triclinic HgAgNaSiSeTe3 (P1); SG4; volume 28.8 Å³ per atom
trigonal Ga2Ca2S5 (P-3m1); PET-OMAD-S+D3(BJ) (machine-learned potential) (remark: without LO-TO splitting); highest zone-center phonon frequency 463 cm⁻¹